Computed values

With r2SCAN on HSE06 geometries, we obtain for Si on Al's site next to Ti on Al's site in wurtzite AlN (space group P63mc) (charge +1, spin 1/2, about C1 symmetry, nucleus: Al with 4 N at 1.86 to 1.95 Å, 3.15 Å from the atom with the most spin) an aluminum-27 nuclear quadrupole coupling eQV_zz/h of 4.63 MHz and a N↑ − N↓ in the atom's Voronoi cell of 0.004 electrons. Calculations on Cd replacing Al in alpha-Al2O3 (charge +1, spin 1, about C3 symmetry, nucleus: Al with 6 O at 1.82 to 1.96 Å, 1.9 Å from the atom with the most spin, mean of 3 alike) with PBEsol on HSE06 geometries yield an aluminum-27 nuclear quadrupole coupling eQV_zz/h of -2.65 MHz and a N↑ − N↓ in the atom's Voronoi cell of -0.003 electrons.